vdW-DF2 gives LaYSc2Pt4 (space group P4/mmm) (remark: doubtful: it includes the strain energy of another functional's geometry) an energy of mixing from YScPt2 and LaScPt2 in the P4/mmm structure of 15.55 meV/atom. evGW0@r²SCAN predicts that a two-dimensional (2D) nanosheet of Sn2PtS6 (space group R-3) (1 monolayer) has a computed band gap of 4.13 eV.